Simulation summary

Q: What does PBEsol give for RuTi₂LaO₆ (space group Cm, monoclinic)?
A: The net magnetic moment is 0.3 μB per atom.

Task: estimate the r2SCAN result for NiV₄Ca₅O₁₅ (space group P3̄m1, trigonal).
Answer: net magnetic moment 0.1 μB per atom

As measured, unstrained FePd (disordered fcc, Fm-3m) has a saturation moment per atom of 1.5 μB (298 K, atomically disordered).
Q: What does PBEsol give for iron palladium (space group R3̄m, rhombohedral) (biaxially strained by -1% in the (0001) plane)?
A: The net magnetic moment is 1.6 μB per atom.

Q: What does LDA give for ReMo₂TiS₈ (space group P3m1, trigonal) (remark: doubtful: the smearing may have much effect on the result)?
A: The net magnetic moment is 0.0 μB per atom.